Calculated properties

BH2* on Ru(10-15) bearing 2.4 pre-adsorbed N,N′-dimethylacetamidinate (Me-amd) ligands per nm², 1.69 nm² cell, Me-amd: N,N'-dimethylacetamidinate; r²SCAN+rVV10//rev-vdW-DF2 (remark: the same calculation in rev-vdW-DF2 missed its lab check on clean surfaces; the clean surface's cell may differ in width); coverage-induced change in adsorption energy from the clean surface (positive if weaker) 0.25 eV
H_ad on Cp/Mo(321) with a Cp surface density of 2.4 nm⁻², 1.67 nm² of surface per periodic cell; optB88-vdW//rev-vdW-DF2 (remark: the same calculation in rev-vdW-DF2 missed its lab check on clean surfaces; the layer has a lower arrangement that the search missed; the clean surface's cell may differ in width); coverage-induced change in adsorption energy from the clean surface (positive if weaker) 0.09 eV